Simulation summary

## Sc4O4I3Br (Cm)
r2SCAN+D3(BJ)-ATM results
remark: doubtful: the cell and its end members may not have kept one structure
energy of mixing from ScOI and ScOBr in the C2/m structure: -6.091 meV/atom

## monoclinic Sc$_{4}$O$_{4}$IBr$_{3}$ (Cm)
MACE-MPA-0+D3(BJ) (machine-learned potential) results
remark: doubtful: the cell and its end members may not have kept one structure
energy of mixing from ScOI and ScOBr in the C2/m structure: 7.381 meV/atom

## monoclinic Sc$_{2}$O$_{2}$IBr (C2/m)
N12 results
remark: doubtful: it includes the strain energy of another functional's geometry
energy of mixing from ScOI and ScOBr in the C2/m structure: 13.63 meV/atom